DFT results

Calculations on CO-precovered Rh(111) (9.9 CO per nm²) with adsorbed CH2 (periodic surface cell of 1.01 square nanometres) with RPBE//rev-vdW-DF2 (remark: the same calculation in rev-vdW-DF2 missed its lab check on clean surfaces) yield a formation energy ΔEf with respect to gaseous CH4 and H2 of 1.88 eV and a weakening of adsorption relative to the clean surface (positive if weaker) of 0.69 eV.

Calculations on an O atom (bonded to 4 In; 3.20 Å from the defect) at interstitial H (charge -1; as a hydroxyl; nearest metals In at 2.5 Å, Ga at 2.6 Å, In at 2.6 Å, In at 2.7 Å and In at 3.3 Å) in amorphous In-Ga oxide (In:Ga = 2:1) with r2SCAN meta-GGA (remark: not checked against measurements; a learned potential made the glass; metals trap two of the electrons, and in HSE06 such forms are almost never as stable as charge +1; without the cell's charged background, about 0.2 eV higher per unit of positive charge; with the core hole its sign may differ) yield an initial-state oxygen 1s core-electron binding energy minus its mean value in the film without defects of -0.12 eV and an initial-state oxygen 1s core-electron binding energy minus that of the same atom without the defect of -0.21 eV.